Task: estimate the PBEsol ΔSCF on r²SCAN+rVV10 geometries result for a Pt atom (in C9H15Pt; bonded to 8 C) of the adsorbed product of the step Pt(MeCp)Me3 → C9H15Pt* + H* (Pt(MeCp)Me3 dissociates at a C-H bond of the ring's methyl) on adsorbate-free Pt (111) facet (coverage 0.94 × 10¹⁴ cm⁻²) (remark: its lab check passed, but had no case like this; the program warned about the relaxation's electronic state; the product may have lower forms; a charge-transfer final state, so the main line may lie higher; less sure for a transition metal in a compound).
Answer: Pt 4f7/2 binding energy (referenced to the Fermi level, calibrated to one measured line) 72.73 eV and Pt 4f7/2 relative binding energy (substrate line set to zero) 1.67 eV